Compound	Symmetry	Method	Result
VCrGa	P3m1, trigonal	DFT (r2SCAN)	volume per atom 13.5 Å³/atom
skutterudite iridium triphosphide	-	DFT (r2SCAN)	elastic modulus c11 358 GPa; elastic modulus c12 96.2 GPa; elastic modulus c44 125 GPa